DFT results

aqueous cleavage of the Hf-O bond of Hf(OH)3-OZr(OH)3 (a cluster model of doped or mixed HfO2) by F⁻, 3 further explicit waters, etchant at 1 mol/L, a path on which the metal first binds the new group by LC-ωPBE-D3(BJ)/SMD//B3LYP-D4 (remark: this method missed its lab check; the metal has fewer neighbors than in many solids, so may react far more easily than its film; the metal may hold too few waters; ωB97M-V's barriers on metals are below measured ones; forms with a further bridge, which can be much lower, were left out) -> overall free-energy barrier ΔG‡ (25 °C, largest climb from the reactants or any earlier minimum) 59.7 kJ mol⁻¹, per-bond log10 TST rate (rate in s⁻¹) for 1 M etchant at T = 25 °C 2.3